{"compound": "Cu2H2OS", "space_group": "Pm", "system": "-0.8% biaxial strain in the (001) plane", "method": "MACE-MPA-0 (machine-learned potential)", "lowest ω_opt(Γ) (< 0 if imaginary) [cm^-1]": 84.79}
{"compound": "cubic ZrHfCaSrO₆", "space_group": "#216", "system": "at p = 3 GPa", "method": "GGA-PBEsol", "mean atomic volume [Å³/atom]": 13.5}
{"compound": "trigonal ZrCu₂P₂", "space_group": "#164", "method": "LDA", "density of states N(E) averaged over approximately EF ± 0.2 eV [states/eV per atom]": 0.141}
{"compound": "TiSiC2", "space_group": "P3m1", "method": "GGA-PBEsol", "formation energy [eV atom⁻¹]": -0.12}
{"compound": "Sn2WSiO8", "space_group": "R3m", "method": "LAK", "conduction-band effective mass [m0]": 0.72}
{"compound": "SnZrS₄", "system": "free-standing 2D crystal", "method": "r²SCAN", "calculated Eg (direct) [eV]": 1.290}
{"compound": "Ga5AlSb6", "space_group": "Cm", "method": "revPBE", "formation energy [eV atom⁻¹]": -0.19}
{"compound": "BiFeO3", "space_group": "R3m", "system": "at 8 GPa", "method": "GGA-PBEsol", "net magnetic moment μ [μB/atom]": 0.53, "measured": "BiFeO3 (perovskite): saturation moment per atom = 0.01 μB (in a saturating field, 5 K, weak ferromagnetism of canted antiferromagnet, epitaxial film, SQUID magnetometry)"}